Q: What does r2SCAN give for ZrNbMn2 [P4/mmm] (remark: without LO-TO splitting)?
A: The highest optical phonon frequency at Γ is 262 cm-1.

Task: estimate the PBEsol result for BaCa3Te4 [P4/mmm] (remark: without LO-TO splitting).
Answer: highest optical phonon frequency at Γ 199 cm-1

Q: What does r2SCAN+D3(BJ) give for rhombohedral ZrSn2S6 [R-3, No. 148] (remark: without LO-TO splitting)?
A: The highest optical phonon frequency at Γ is 335 cm-1.

Q: What does rev-vdW-DF2 give for BSe [P-3m1] (remark: without LO-TO splitting)?
A: The highest optical phonon frequency at Γ is 1027 cm-1.